DFT results

Q: What does r2SCAN+rVV10 give for a wurtzite Al0.67Sc0.33N(0001) capacitor with short-circuited Pt(111) electrodes (8 cation planes thick, ordered alloy with zigzag chains of the rarer cation, fcc Pt strained to fit the film, single domain, with 1/3 O added for each outermost cation at its top interface, polarized toward the top interface, at the interface that the polarization points toward) (remark: not checked against measurements; an interface reacted)?
A: The signed distance from the film's outermost cation plane to its outermost oxygen atom (outward positive) is -0.69 Å.